Simulation summary

PET-OMat-S (machine-learned potential) gives InGa4As3Sb2 (R3m, rhombohedral) (remark: without LO-TO splitting) a highest-frequency Γ mode without LO–TO splitting of 244 cm⁻¹.